Calculated properties

Compound, Functional, Remark, Result
amorphous GaN0.14O1.29/GaN gate stack, dielectric-dependent PBE0, a learned potential made the glass, computed insulator gap 4.286 eV
hexagonal InN (11-20)/hexagonal WS2 (0001), r2SCAN+rVV10, -, work of separation 0.45 J/m²; shortest distance across 2.95 Å; interface dipole 0.44 eV
fluorite CaF2 (111)/orthorhombic BaPdS2 (010), r2SCAN+rVV10, -, work of separation 0.41 J/m²; shortest distance across 2.54 Å; interface dipole 0.31 eV
"Ni2Si/Si (110) stack, with segregated Pd", r2SCAN with HSE06 band edges, this method failed its lab check, electron barrier 0.52 eV; hole barrier 0.60 eV
Cu3Au (111) deposited on anti-CdI2-type Ta2C (01−12), r2SCAN+rVV10, -, work of separation 3.60 J/m²; work of adhesion (at most twice the metal's surface energy) 3.26 J/m²; contact angle 0 degrees; spacing 1.79 Å
TiSi2 (001) (Fddd)/tetragonal Ag2BaGeS4 (110) Schottky contact, r2SCAN+rVV10 with HSE06 band edges, this method failed a lab check: a barrier's change between two metals on one substrate, electron barrier 0.66 eV; hole barrier 0.97 eV
Hf5Ga3/CdSe (000-1) stack, r2SCAN, -, interface energy -0.68 J/m²
amorphous Ti0.4Si0.6O2/GaN gate stack, dielectric-dependent PBE0, a learned potential made the glass, computed insulator gap 7.065 eV